Computed values

The reaction [C6H4N3]* + Ru(EtCp)2 → EtCp* + [C6H4N3]Ru(EtCp) (Ru(EtCp)2 = bis(ethylcyclopentadienyl)ruthenium) at a full inhibitor layer of benzotriazole (bound by benzotriazole + OH* → C6H4N3* + H2O; 2.1 per nm²), less one molecule per cell, on amorphous SiO2 surface with an OH density of 4.1 nm⁻² (lateral cell area 1.45 nm², under 10 Pa of gas) was studied in transition-state theory on rev-vdW-DF2//r2SCAN+rVV10 (remark: not checked against measurements; from a constrained structure, not a true saddle; one patch of a glass that a learned potential made; the reference layer relaxed to a lower form; the slab has a lower form; with estimated vibrations), where its log10 of the forward rate constant from the adsorbed state (s⁻¹) at 250 °C equals -10.6.
The reaction [C4H12NSi]* + Ru(tmm)(CO)3 → [C4H12NSi]Ru(tmm)(CO)2* + CO (Ru(tmm)(CO)3 = tricarbonyl(trimethylenemethane)ruthenium) at a full inhibitor layer of bis(dimethylamino)dimethylsilane (bound by SiMe2(NMe2)2 + H* → SiC4H12N* + C2H7N; 1.7 per nm²), less one molecule per cell, on amorphous HfO2 surface with an OH density of 6.7 nm⁻² (lateral cell area 1.19 nm², under 10 Pa of gas) was studied in transition-state theory on rev-vdW-DF2//r2SCAN+rVV10 (remark: not checked against measurements; an unconfirmed saddle; one patch of a glass that a learned potential made; with estimated vibrations), where its log10 of the forward rate constant from the adsorbed state (s⁻¹) at 250 °C equals -10.9.
The reaction [S]* + SiH2(NEt2)2 → NEt2* + [S]SiH2(NEt2) (SiH2(NEt2)2 = bis(diethylamino)silane) at a full inhibitor layer of butanethiol (bound by BuSH → C4H9* + S* + ½ H2; 2.7 per nm²) on W (110), bare (lateral cell area 1.48 nm², under 10 Pa of gas) was studied in transition-state theory on rev-vdW-DF2//r2SCAN+rVV10 (remark: not checked against measurements; from a constrained structure, not a true saddle; with estimated vibrations), where its log10 of the forward rate constant from the adsorbed state (s⁻¹) at 250 °C equals -18.2.
Within transition-state theory on optB88-vdW//r2SCAN+rVV10, the reaction N-H* + Si3H8 → N-SiH(SiH3)2* + H2 on amorphous Si3N4 with surface densities of 4.3 NH2 and 4.3 NH per nm² (lateral cell area 1.16 nm², under 10 Pa of gas) (remark: r2SCAN+rVV10 missed its lab check on sticking probabilities; a higher saddle may lie on the way; a lower path may exist; its edge-sharing tetrahedra may be unusually reactive; one patch of a glass that a learned potential made; the slab has a lower form; with estimated vibrations) is found to have a log10 of the forward rate constant from the adsorbed state (s⁻¹) at 250 °C of -2.1.
The reaction [C5H5N]H* + Ru(EtCp)2 → [C5H5N]Ru(EtCp)* + EtCpH (Ru(EtCp)2 = bis(ethylcyclopentadienyl)ruthenium) at a full inhibitor layer of pyridine (bound by pyridine + H* → C5H6N*; 1.4 per nm²) on amorphous TiO2 surface with an OH density of 4.1 nm⁻² (lateral cell area 1.46 nm², under 10 Pa of gas) was studied in transition-state theory on HSE06-D3(BJ)//r2SCAN+rVV10 (remark: not checked against measurements; one patch of a glass that a learned potential made; the reference layer relaxed to a lower form; with estimated vibrations), where its log10 of the forward rate constant from the adsorbed state (s⁻¹) at 250 °C equals -15.1.
Within transition-state theory on rev-vdW-DF2//r2SCAN+rVV10, the reaction AlMe2(OiPr) → AlMe(OiPr)* + Me* (AlMe2(OiPr) = isopropoxodimethylaluminium) at a full inhibitor layer of acetic acid (bound by AcOH → C2H3O2* + ½ H2; 7.6 per nm²), less one molecule per cell, on Ru (0001), bare (lateral cell area 1.57 nm², under 10 Pa of gas) (remark: not checked against measurements; from a constrained structure, not a true saddle; with estimated vibrations) is found to have a log10 of the forward rate constant from the adsorbed state (s⁻¹) at 250 °C of 4.4.
Within transition-state theory on optB88-vdW//r2SCAN+rVV10, the reaction Hf(OtBu)4 → Hf(OtBu)3* + OtBu* (Hf(OtBu)4 = tetrakis(tert-butoxo)hafnium) at a full inhibitor layer of ethanol (bound by EtOH → C2H5O* + ½ H2; 4.7 per nm²) on Cu (111), bare (lateral cell area 1.48 nm², under 10 Pa of gas) (remark: not checked against measurements; the inhibitors move aside, over an unknown barrier; with estimated vibrations) is found to have a log10 of the forward rate constant from the adsorbed state (s⁻¹) at 250 °C of -18.1.
The reaction Hf(OiPr)4 → Hf(OiPr)3* + OiPr* (Hf(OiPr)4 = tetraisopropoxohafnium) on amorphous Al2O3 surface with an OH density of 7.2 nm⁻² (lateral cell area 2.22 nm², under 10 Pa of gas) was studied in transition-state theory on rev-vdW-DF2//r2SCAN+rVV10 (remark: this method missed its lab check on sticking probabilities; a higher saddle may lie on the way; an unconfirmed saddle; includes a surface proton's move; one patch of a glass that a learned potential made; other bonds change too; the saddle may be that of another motion; the slab has a lower form; with estimated vibrations), where its log10 of the forward rate constant from the adsorbed state (s⁻¹) at 250 °C equals 11.2.
Within transition-state theory on rev-vdW-DF2//r2SCAN+rVV10, the reaction IMe → C5H7N2* + H* (by C-H scission, with the H going to the surface's N; IMe = 1,3-dimethylimidazol-2-ylidene) on pristine TiN(100) (lateral cell area 1.16 nm², under 10 Pa of gas) (remark: this method missed its lab check on sticking probabilities; with estimated vibrations) is found to have a log10 of the forward rate constant from the adsorbed state (s⁻¹) at 250 °C of 3.5.
The reaction [C5H7O2]* + Ru(EtCp)2 → EtCp* + [C5H7O2]Ru(EtCp)* (Ru(EtCp)2 = bis(ethylcyclopentadienyl)ruthenium) at a full inhibitor layer of acetylacetone (enol) (bound by Hacac → C5H7O2* + ½ H2; 3.3 per nm²) on Mo (110), bare (lateral cell area 1.54 nm², under 10 Pa of gas) was studied in transition-state theory on rev-vdW-DF2//r2SCAN+rVV10 (remark: not checked against measurements; from a constrained structure, not a true saddle; with estimated vibrations), where its log10 of the forward rate constant from the adsorbed state (s⁻¹) at 250 °C equals -37.9.
Within transition-state theory on HSE06-D3(BJ)//r2SCAN+rVV10, the reaction O-H* + Ru(EtCp)2 → O-Ru(EtCp)* + EtCpH (Ru(EtCp)2 = bis(ethylcyclopentadienyl)ruthenium) at a full inhibitor layer of butylphosphonic acid (bound by BuPO3H2 + OH* → PC4H10O3* + H2O; 4.5 per nm²) on hydroxylated monoclinic ZrO2 (-111) surface with a bridging OH density of 4.5 nm⁻² (lateral cell area 1.33 nm², under 10 Pa of gas) (remark: not checked against measurements; from a constrained structure, not a true saddle; the reference layer relaxed to a lower form; with estimated vibrations) is found to have a log10 of the forward rate constant from the adsorbed state (s⁻¹) at 250 °C of -86.2.
Within transition-state theory on optB88-vdW//r2SCAN+rVV10, the reaction [C4H9O3P]H* + Ru(EtCp)2 → [C4H9O3P]Ru(EtCp)* + EtCpH (Ru(EtCp)2 = bis(ethylcyclopentadienyl)ruthenium) at a full inhibitor layer of butylphosphonic acid (bound by BuPO3H2 + OH* → PC4H10O3* + H2O; 5.6 per nm²), less one molecule per cell, on OH-covered Cu2O(100) (5.6 bridging OH per nm²), a model for native Cu oxide (lateral cell area 1.43 nm², under 10 Pa of gas) (remark: not checked against measurements; from a constrained structure, not a true saddle; the reference layer relaxed to a lower form; with estimated vibrations) is found to have a log10 of the forward rate constant from the adsorbed state (s⁻¹) at 250 °C of -35.3.
Within transition-state theory on optB88-vdW//r2SCAN+rVV10, the reaction HfCl4 → HfCl3* + Cl* at a full inhibitor layer of acetic acid (bound by AcOH → C2H3O2* + ½ H2; 6.8 per nm²) on bare Co(0001) (1.47 nm² cell, gas at 10 Pa) (remark: not checked against measurements; from a constrained structure, not a true saddle; the inhibitors move aside, over an unknown barrier; the top may be a constrained point on the way into the layer; with estimated vibrations) is found to have a log10 of the forward rate constant from the adsorbed state (s⁻¹) at 250 °C of 11.8.
Within transition-state theory on HSE06-D3(BJ)//r2SCAN+rVV10, the reaction O-[C6H11]* + MoO2Cl2 → O-MoO2Cl* + [C6H11]Cl at a full inhibitor layer of 3-hexyne (bound by hexyne + H* → C6H11*; 2.7 per nm²), less one molecule per cell, on amorphous MoO3 with 4.1 OH per nm² (a model of molybdenum's native oxide) (1.46 nm² cell, gas at 10 Pa) (remark: not checked against measurements; an unconfirmed saddle; one patch of a glass that a learned potential made; with estimated vibrations) is found to have a log10 of the forward rate constant from the adsorbed state (s⁻¹) at 400 °C of -3.9.